compound; space group; case; method; result; lab value
LiCdSeI; R3m; -; PET-OMat-S (machine-learned potential); bulk modulus 27 GPa; -
white tin (elemental tin); -; +1% (110) biaxial strain; GFN1-xTB (tight binding); "strain energy 2.660 meV atom⁻¹; mean biaxial stress (tension positive) 1.959 GPa"; -
trigonal CuAsTe; P-3m1; -; HISS+SOC; average volume per atom 24.9 Å³/atom; -
Ti4CdC2P; P-6m2; -; PBEsol; E_f -0.85 eV per atom; -
triclinic HgGaBr4 (mercury gallium bromide); P-1; -; HSE06+D3(BJ); "calculated Eg (direct) 3.598 eV; directionally averaged hole effective mass (harmonic mean) 1.140 m_0; G_Hill 7.16 GPa; modulus of elasticity (Hill average) 18.07 GPa; Poisson's ratio (Voigt–Reuss–Hill average) 0.262"; -
cubic vanadium metal; Im-3m; -; PBEsol; bulk resistivity at room temperature 24.1 uOhm cm; resistivity 20 μΩ cm (293 K)
rhombohedral KTlI2 (potassium thallium iodide); R3m; uniaxial strain ε = +3% along [11-20]; PET-OMat-S (machine-learned potential); lowest ω_opt(Γ) (< 0 if imaginary) 32.35 cm^-1; -
rhombohedral MgZnSe2 (magnesium zinc selenide); R-3m; -; LDA; calculated band-gap energy 0.20 eV; -